{"compound": "trigonal Ge2SbAsTe5", "space_group": "P3m1, no. 156", "system": "neutral antimony-on-arsenic antisite defect, vs. pure elements, 36 atoms/cell", "method": "DFT (LDA)", "defect formation energy [eV]": -0.2}
{"compound": "trigonal Ga2AlPSb2", "space_group": "P3m1, no. 156", "system": "neutral aluminum-on-antimony antisite defect (next to 1 Al and 3 Ga), vs. pure elements, 24 atoms/cell", "method": "DFT-r2SCAN", "defect formation energy [eV]": 1.8}
{"compound": "hexagonal SrAlGe", "space_group": "P-6m2, no. 187", "system": "neutral aluminum-on-germanium antisite defect, vs. pure elements, 24 atoms/cell", "method": "DFT-r2SCAN", "defect formation energy [eV]": 0.7}
{"compound": "cubic Co3Fe", "space_group": "Pm-3m, no. 221", "system": "neutral vacancy on the cobalt sublattice, 32-atom host supercell, Fe-rich regime", "method": "DFT-PBEsol", "defect formation energy [eV]": 2.0}
{"compound": "orthorhombic CsTeSeO6", "space_group": "Imma, no. 74", "system": "neutral vacancy on the cesium sublattice, vs. pure elements, 36 atoms/cell", "method": "PET-OMat-S (machine-learned potential)", "defect formation energy [eV]": 4.4}
{"compound": "GaAlO3", "space_group": "R3c", "system": "neutral Al-on-Ga antisite, 40-atom cell, from the pure elements", "method": "PET-OMat-S (machine-learned potential)", "defect formation energy [eV]": -3.0}
{"compound": "monoclinic Ga2AlAs3", "space_group": "P2_1, no. 4", "system": "neutral aluminum-on-arsenic antisite defect (next to 1 Al and 3 Ga), vs. pure elements, 24 atoms/cell", "method": "DFT-r2SCAN", "defect formation energy [eV]": 3.0}
{"compound": "SOD-MgO", "system": "neutral vacancy on the oxygen sublattice, 24-atom host supercell, Mg-rich regime", "method": "MACE-MPA-0 (machine-learned potential)", "defect formation energy [eV]": 0.9}
{"compound": "hexagonal TiNb3C2N2", "space_group": "P-6m2, no. 187", "system": "neutral vacancy on the carbon sublattice, vs. pure elements, 32 atoms/cell", "method": "DFT-PBE", "defect formation energy [eV]": 0.9}
{"compound": "orthorhombic NbRuCuAl", "space_group": "Pmmm, no. 47", "system": "neutral vacancy on the ruthenium sublattice, vs. pure elements, 32 atoms/cell", "method": "MACE-MPA-0 (machine-learned potential)", "remark": "doubtful: it relaxed to a cell whose proportions differ from the given one's by over 8%", "defect formation energy [eV]": 1.4}
{"compound": "SnSi3Ge4", "space_group": "Pm", "system": "neutral Ge-on-Si antisite (next to 1 Ge and 3 Si), 32-atom cell, from the pure elements", "method": "AM05", "remark": "doubtful: it includes the strain energy of another functional's geometry", "defect formation energy [eV]": -0.1}
{"compound": "rhombohedral MoB2", "system": "neutral vacancy on the boron sublattice (site 1 of 2), 24-atom host supercell, Mo-rich regime", "method": "DFT-r2SCAN", "defect formation energy [eV]": 2.1}
{"compound": "cubic Ga3AlN4", "space_group": "P-43m, no. 215", "system": "neutral vacancy on the aluminum sublattice, vs. pure elements, 32 atoms/cell", "method": "PET-OMat-S (machine-learned potential)", "defect formation energy [eV]": 9.2}
{"compound": "cubic BaSnO3", "space_group": "Pm-3m", "system": "neutral Ba vacancy, 40-atom cell, from the pure elements", "method": "DFT-PBE", "defect formation energy [eV]": 8.5}
{"compound": "monoclinic LaP5", "space_group": "P2_1/m, no. 11", "system": "neutral vacancy on the phosphorus sublattice (5-fold site), 36-atom host supercell, La-rich regime", "method": "PET-OMat-S (machine-learned potential)", "defect formation energy [eV]": 0.4}
{"compound": "In5Bi", "space_group": "R-3m", "system": "neutral In-on-Bi antisite, 24-atom cell, Bi-rich", "method": "DFT-PBE", "defect formation energy [eV]": 0.0}